DFT results

cadmium tin bismuth antimonide CdSnBiSb [R3m, rhombohedral], (0001) face by r2SCAN+rVV10 -> surface energy 0.33 J/m2
Sr4Hf3TiO12 [P-1], (1-10) surface by r²SCAN -> surface energy 1.29 J/m2
Zr4IrCu intermetallic [I422, tetragonal], (1 0 1) face by r²SCAN -> surface energy 1.83 J/m2
ordered AgIn0.0625Ga0.9375Se1.5S0.5 (1 -1 0) surface [P1, triclinic] by r²SCAN -> surface energy 0.42 J/m2
Rh4Al13 intermetallic [C2/m, monoclinic], (1 1 -2) face by r²SCAN -> surface energy 1.36 J/m2
As1 Pd3 Sb2 Sr2 (1 1 2) surface [Immm, orthorhombic] by r²SCAN -> surface energy 0.82 J/m2
WC-type VN [P-6m2], (11-21) surface by r²SCAN -> surface energy 3.62 J/m2
Zr2TiN [P63/mmc], (20-23) surface by r²SCAN -> surface energy 1.99 J/m2
strontium niobium oxide Sr6Nb2O11 [P1, triclinic], (-1 1 1) face by r²SCAN (remark: perhaps lowered by a distortion) -> surface energy 1.04 J/m2
Tb2Co2In intermetallic [Cmmm, orthorhombic], (1 1 1) face by r²SCAN -> surface energy 1.33 J/m2
Ni7PtSi8 [P-1], (02-1) surface, no spin by r²SCAN -> surface energy 1.86 J/m2
copper magnesium scandium oxide CuMg7Sc16O32 [P-43m, cubic], (1 1 0) face by r²SCAN -> surface energy 1.70 J/m2